First-principles data

| Formula | Symmetry | System | Functional | Remark | Result |
|---|---|---|---|---|---|
| Al1 Nb5 W4 | P4/mmm, tetragonal | neutral W vacancy (14-fold site), 40-atom cell, chemical potentials of the pure elements | GGA-PBEsol | - | formation energy 2.9 eV |
| Ca2 O8 Ru3 | P1, triclinic | N-for-O substitution (site 7 of 8), sublattice concentration 1/16 | GGA-PBEsol | doubtful | substitution energy 2.5 eV |
| Cu6 Pt1 Zn1 | P4/mmm, tetragonal | neutral Zn vacancy, 32-atom supercell | r2SCAN+SOC | - | density of states within about 0.4 eV of the Fermi level 0.300 states/eV per atom |
| Hf2 N3 Zr2 | Cm, monoclinic | O-for-N substitution (site 3 of 6), sublattice concentration 1/18 | MACE-MPA-0 (machine-learned potential) | - | substitution energy -1.6 eV |